Computed values

At the DFT (PBE) level, K4ScTaCl12 (#166) (remark: doubtful) shows a mean electron effective mass of 2.26 electron masses.
At the LDA (VWN) level, Ni2Cu3 (C2/m) (-0.75% biaxial strain in the (100) plane) shows a calculated band gap of 0.0 eV.
According to DFT (PBEsol), ordered Si0.5Ge2.5N4 (#6) (-1.5% biaxial strain in the (001) plane) has a volume of 12 Å³ per atom.
At the DFT-LDA level, ordered Sn0.125Si0.875 (#38) shows a volume of 21 Å³ per atom.
At the DFT (PBE) level, ordered Co2Hf0.5Zr0.5Si2 (#12) shows a calculated band gap of 0.0 eV.
At the DFT (PBEsol) level, PbCdSnTe3 (#8) (+4.5% uniaxial strain along [100]) shows an energy relative to the unstrained cell of 11.03 meV/atom and a uniaxial stress, positive in tension of 1.954 GPa.
According to MACE-MPA-0 (machine-learned potential), CuAl4 (R-3m) has a lowest optical phonon at the zone centre (negative if imaginary) of 76.12 cm⁻¹.
According to DFT (PBEsol), GeSi2 (#12) (-1.5% biaxial strain in the (001) plane) has a calculated band gap of 0.3 eV.
According to DFT (r2SCAN), Pd3Ag3Sn2 (Pmm2) (-1.6% biaxial strain in the (100) plane) has a longest distance from Ag to its first shell of neighbours of 2.980 Å and a strain normal to the (100) plane of 1.696 %.
According to HSEsol, Ba3ZrTi2O9 (Pmm2) (+3.6% biaxial strain in the (001) plane) has a calculated band gap of 3.4 eV.
According to rev-vdW-DF2, Ti6AlSiC4 (P-6m2) (+3% biaxial strain in the (0001) plane) (remark: doubtful: the average over energy may be far from the value at the Fermi level itself, and can even change the other way) has a density of states within about 0.4 eV of the Fermi level of 0.333 states/eV per atom.
At the DFT (PBE) level, hcp magnesium metal shows a density of states within about 0.2 eV of the Fermi level of 0.407 states/eV per atom and a mean Fermi velocity of 10.15 10⁵ m/s.